DFT results

r²SCAN+rVV10 gives C15H11ClO (space group P-1) an electron DOS effective mass of 6.5 m₀, an effective density of states in the conduction band at 300 K of 4.1e+20 cm^-3, an energy separation to the next conduction band of 0.43 eV, a hole eff. mass of 9.5 m₀, a hole density-of-states effective mass of 8.0 m₀ and a VB effective density of states at 300 K of 5.7e+20 cm^-3.
r²SCAN+rVV10 gives triclinic C$_{18}$H$_4$F$_{10}$N$_2$O (space group P1) an electron DOS effective mass of 5.1 m₀, an effective density of states in the conduction band at 300 K of 2.9e+20 cm^-3, an energy separation to the next conduction band of 1.20 eV, a hole eff. mass of 18 m₀, a hole density-of-states effective mass of 15 m₀ and a VB effective density of states at 300 K of 1.4e+21 cm^-3.
r2SCAN gives orthorhombic Mn$_2$S$_4$Sn (space group Cmmm) an electron DOS effective mass of 0.53 m₀, an effective density of states in the conduction band at 300 K of 9.6e+18 cm^-3, an energy offset of the next same-spin conduction band of 1.66 eV, a hole eff. mass of 0.67 m₀, a hole density-of-states effective mass of 0.95 m₀ and a VB effective density of states at 300 K of 2.3e+19 cm^-3.
r²SCAN+U predicts that orthorhombic CoO$_6$PbSe$_2$ (space group Pna2$_1$) has an electron DOS effective mass of 4.1 m₀, an effective density of states in the conduction band at 300 K of 2.1e+20 cm^-3, an energy offset of the next same-spin conduction band of 0.01 eV, a hole eff. mass of 4.3 m₀, a hole density-of-states effective mass of 3.5 m₀ and a VB effective density of states at 300 K of 1.7e+20 cm^-3.
r2SCAN predicts that Na5TaO5 (space group C2/c) has an electron DOS effective mass of 0.54 m₀, an effective density of states in the conduction band at 300 K of 9.9e+18 cm^-3, an energy separation to the next conduction band of 0.89 eV, a hole eff. mass of 10 m₀, a hole density-of-states effective mass of 11 m₀ and a VB effective density of states at 300 K of 8.6e+20 cm^-3.
r2SCAN predicts that monoclinic CeK$_2$Li$_2$O$_4$ (space group C2/m) has an electron DOS effective mass of 20 m₀, an effective density of states in the conduction band at 300 K of 2.2e+21 cm^-3, an energy separation to the next conduction band of 0.20 eV, a hole eff. mass of 4.4 m₀, a hole density-of-states effective mass of 7.3 m₀ and a VB effective density of states at 300 K of 4.9e+20 cm^-3.
r²SCAN+rVV10 predicts that orthorhombic Br$_4$Cl$_3$Cs$_3$Pb$_2$ (space group Imm2) has an electron DOS effective mass of 0.93 m₀, an effective density of states in the conduction band at 300 K of 2.3e+19 cm^-3, an energy separation to the next conduction band of 0.16 eV, a hole eff. mass of 0.35 m₀, a hole density-of-states effective mass of 0.77 m₀ and a VB effective density of states at 300 K of 1.7e+19 cm^-3.
r2SCAN predicts that tetragonal Ba$_4$O$_{10}$Tc$_3$ (space group I4/mmm) has an electron DOS effective mass of 1.4 m₀, an effective density of states in the conduction band at 300 K of 4.2e+19 cm^-3, an energy offset of the next same-spin conduction band of 0.00 eV, a hole eff. mass of 2.3 m₀, a hole density-of-states effective mass of 3.0 m₀ and a VB effective density of states at 300 K of 1.3e+20 cm^-3.